Formula & Symmetry & Case & Theory & Remark & Result \\
\hline
diamond cubic silicon & #227 & $\mathrm{Te_{Si}}$, in its lowest form at each charge & HSE06 & - & principal value of the isotropic elastic dipole tensor, P, for q = +1 and E$_F$ = E$_{VBM}$ (positive = expansive) 7.5 eV \\
B2 NiAl & Pm-3m & Pd on Al's site & RPBE & not checked against measurements & isotropic elastic dipole (positive for lattice expansion) 2.5 eV \\
B2 ruthenium aluminide & #221 & $\mathrm{Ta_{Ru}}$ & RPBE & not checked against measurements & isotropic elastic dipole (positive for lattice expansion) 8.9 eV \\
zincblende SiGe & - & $\mathrm{Sn_{Ge}}$, an ordered alloy, in its lowest form at each charge & HSE06 & the same atoms are lower as another defect; not checked against measurements & elastic dipole P at charge 0, with P$_{ij}$ = P δ$_{ij}$ (positive for expansion of the host) 5.6 eV \\